Simulation summary

Calculations on an O atom (bonded to 2 In and 2 Ga; 3.92 Å from the defect) at interstitial H (charge -1; as a hydroxyl; nearest metals Ga at 2.4 Å, In at 2.5 Å, In at 2.8 Å, In at 3.2 Å and Zn at 3.3 Å) in amorphous InGaZnO4 (cooled at 3 K/ps) with LAK on r2SCAN geometries (remark: such values missed their lab check; a learned potential made the glass; it may ionize in a larger cell; metals trap two of the electrons, and in HSE06 such forms are almost never as stable as charge +1; includes a lasting rearrangement of the glass; the sign means little, as η is near 1) yield a NQCC C_Q for ¹⁷O of 1.99 MHz.